DFT results

formula	method	remark	log₁₀(k1/s⁻¹), forward step, per site with θ = 1 for each adsorbed reactant, T = 200 °C	log₁₀(k1/s⁻¹), forward step, per site with θ = 1 for each adsorbed reactant, T = 300 °C	log₁₀(k1/s⁻¹), forward step, per site with θ = 1 for each adsorbed reactant, T = 400 °C	log₁₀(k_−1/s⁻¹), reverse step, per site with θ = 1 for each reacting adsorbate, T = 300 °C
reaction CH2C(CH2)CHO* + O* → CH2C(CH2)CO* + OH* on the Ru(0001) surface	harmonic transition-state theory on optB88-vdW//rev-vdW-DF2	the same calculation in rev-vdW-DF2 missed its lab check on barriers	-3.0	-0.1	2.0	4.4